First-principles data

r²SCAN run on RhRuV [P6₃/mmc, #194] finished: volume = 13.5 A^3/atom